Computed values

| Crystal | Space group | Method | Result |
|---|---|---|---|
| Pd$_4$AgAu$_5$ | P4/mmm | r2SCAN | interband part of Im ε(ω) at a photon energy of 3 eV 9.3; interband part of Im ε(ω) at a photon energy of 5 eV 4.6 |
| Na4Cr3UO14 | P-1 | r2SCAN with spin–orbit coupling | energy separation of the spin-split valence bands 0.00 meV; coefficient α of the SOC-induced valence-band spin splitting 0.00 eV Å; CB spin splitting 0.00 meV; conduction-band spin-splitting coefficient α 0.00 eV Å |